{"formula": "Ge–Ge bond scission in GeH(GeH₃)(OH)-GeH₃ (Ge cluster model) by aqueous OH⁻ in the presence of N(CH₃)₄⁺", "case": "associative mechanism, 3 additional explicit waters, preformed etchant complex at 1 mol/L", "xc": "ωB97M-V/C-PCM//B3LYP-D4", "remark": "this method missed its lab check; the vibrations don't confirm a saddle", "Gibbs free energy of TS2 (Ge–Ge bond cleavage) relative to the separated reactants at 25 °C [kJ/mol]": 53.2}
{"formula": "hydrolysis of Si-O in Si(OH)₂F-OH by water with H₃PO₄ assisting, in aqueous solution", "case": "extra explicit waters: 3, etchant: 1 M, mechanism: associative", "xc": "PBE0-D3(BJ)/SMD//B3LYP-D4", "remark": "this method missed its lab check; in ωB97M-V/SMD it lies below a neighboring minimum, so is no barrier from that side", "Gibbs free energy of TS2 (2 H transfers) relative to the separated reactants at 25 °C [kJ/mol]": 37.4}
{"formula": "aqueous cleavage of the Si-O bond of SiH(SiH3)2-OH (a cluster model of silicon) by F⁻", "case": "extra explicit waters: 3, etchant: 1 M, mechanism: associative", "xc": "r²SCAN-D4/SMD//B3LYP-D4", "remark": "this method missed its lab check; in ωB97M-V/SMD it lies below a neighboring minimum, so is no barrier from that side", "ΔG‡ of TS2 (Si–O scission with 2 H transfers, 25 °C) measured from the separated reactants [kJ/mol]": 73.4}
{"formula": "cleavage of Si-O in Si(CH₂OH)(OH)₂-OSiH₃ by the HF/H₃O⁺ pair in water, Si(CH₂OH)(OH)₂-OSiH₃ being a cluster model of either a low-k film or a silane monolayer", "case": "associative mechanism, 3 additional explicit waters, preformed etchant complex at 1 mol/L", "xc": "ωB97M-V/C-PCM//B3LYP-D4", "remark": "this method missed its lab check; in ωB97M-V/SMD it lies below a neighboring minimum, so is no barrier from that side", "G(TS2) − G(separated reactants) for H transfer at 25 °C [kJ/mol]": 44.2, "Gibbs free energy of TS3 (Si-O bond cleavage) relative to the separated reactants at 25 °C [kJ/mol]": 19.5}